With rev-vdW-DF2//r²SCAN+rVV10, we obtain for the etch step (*Si)(*SiH)2SiH + F2(g) → (*Si)(*SiH)2SiF + HF(g) (F2 replacing H) on Si(110), with one H on each top Si atom (1.25 nm² cell) (remark: not checked against measurements) an overall reaction energy (isolated reactants to isolated products) of -6.40 eV.
Calculations on a ferroelectric Pca2_1 Hf0.5Zr0.5O2(001) film sandwiched between O-terminated IrO2(100) electrodes under short-circuit conditions (8 cation planes thick, ordered alloy, rutile IrO2 strained to fit the film, abrupt single-domain model, polarization counted from cubic fluorite, with 1/2 O removed and 1/2 F added for each outermost cation at its top interface, polarized toward the top interface) with r²SCAN+rVV10 (remark: not checked against measurements; an electrode reconstructed; the film became distorted at an interface) yield an out-of-plane polarization at the film center normalized to the bulk value of 63 %.
With r²SCAN on HSE06 geometries, we obtain for a C–Ta defect pair (C_{O}–Ta_{Zr}) in baddeleyite (zirconium(IV) oxide) (charge 0, spin 1/2, on the O site with 4 Zr at a mean 2.21 Å, about C1 symmetry, nucleus: Zr with 6 O at 2.04 to 2.29 Å and 1 C at 2.35 Å, 2.35 Å from the atom with the most spin) (remark: this charge is never the stable one) a spin density integrated over the atom's Voronoi cell of 0.077 electrons.
Calculations on the etch step (*N)2(*NH)Si(CH3) + HF(g) + H2O(g) → (*N)2SiF(CH3)···*NH2 + H2O(g) (HF adding across the Si-N back bond (to *NH), with H2O as the proton's relay) on β-Si3N4(0001) with 6.0 NH2 and 6.0 NH per nm² (1.50 nm² cell) with r²SCAN+rVV10 yield a ΔE_ZPE of the transition state vs. separated reactants of 0.22 eV and a change in zero-point energy from isolated reactants to isolated products of 0.16 eV.
With RPBE on r²SCAN geometries, we obtain for Ru on Pd's site in Pd2Si [P-62m] (the lowest of the inequivalent sites) (remark: not checked against measurements) a dissolution energy of Ru with elemental bulk Ru and Pd as reference states of 0.73 eV.
Calculations on a (001)-stacked superlattice of perovskite-structured SrTiO3 and LaScO3 (alternating 1 and 1 cation planes, zero stress) with DFT (LDA) (remark: not checked against measurements) yield a ΔE vs. 0.5 SrTiO3 (perovskite) + 0.5 LaScO3 (perovskite) of 87.3 meV per formula unit.
With rev-vdW-DF2, we obtain for the reaction Hf(CH3O)(MeCp)2(CH3)* + H* → Hf(MeCp)2(CH3)* + CH3OH* on Hf/N-terminated HfN(100) (remark: this method missed its lab check; the barrier may be far too high, as the path may not begin at the reactant's lowest pose) an E_a relative to separately adsorbed reactants of 2.64 eV.
With DFT-PBEsol, we obtain for the band of the N-C stretch of CH2 bonded to C and N (mixed with the N-C stretch of CH3 bonded to N; C-C stretch of CH3 bonded to C; the 2nd highest in wavenumber of 3 such; one mode per cell) at the reacting site before the step O-H* + O-Hf(NEtMe)3* → (O)2Hf(NEtMe)2* + HNEtMe (earlier: Hf(NEtMe)4 binds at O-H and loses NEtMe as HNEtMe) on OH-terminated amorphous SiO2 (4.1 OH nm⁻²) (cell area 1.5 nm²) (remark: not checked against measurements; one small patch, and a learned potential made the glass; rough, from few k-points) an infrared band strength per cell, summed over the two in-plane axes of 28 km/mol.